PET-OMat-S (machine-learned potential) gives the (001) surface of Co4Ni (Immm) (6.1 Å film) a specific surface energy of 2.54 J/m².

MACE-MPA-0 (machine-learned potential) gives RuBiSb (P2<sub>1</sub>/c, No. 14) (remark: without LO-TO splitting) a top zone-centre optical mode of 203 cm⁻¹.

r²SCAN gives a (10-10) film of Sc<sub>3</sub>RuPt<sub>2</sub> (~12 Å slab cut parallel to the {211} planes of the cubic parent structure) a vacuum work function of 3.54 eV.

r2SCAN+SOC predicts that a (001) slab of Au<sub>2</sub>Cu (I4/mmm, No. 139) (16.5 Å slab) has a N(E) within ~0.2 eV of E<sub>F</sub> of 0.273 states/eV per atom.

r2SCAN+rVV10 gives Nb2CrMn (Fm-3m) a N(E) within ~0.2 eV of E<sub>F</sub> of 0.818 states/eV per atom and a ⟨v<sub>F</sub>⟩ of 4.004 10⁵ m/s.

GGA-PBEsol predicts that a (111) slab of L12 ZrAl<sub>3</sub> (Pm-3m, No. 221) (11.8 Å slab) has a calculated energy band gap of 0.00 eV. When bulk ZrAl3 (tetragonal, I4/mmm) is measured, the band gap is 0 eV (a metal, no gap).

SevenNet-0 (machine-learned potential) predicts that Cu<sub>2</sub>SnP<sub>2</sub> (P-3m1, No. 164) (remark: without LO-TO splitting) has a top zone-centre optical mode of 306 cm⁻¹.

HISS predicts that a (11-20) slab of Hf<sub>2</sub>TiSiC<sub>4</sub> (P3m1, No. 156) (6.8 Å slab) has a calculated energy band gap of 1.64 eV.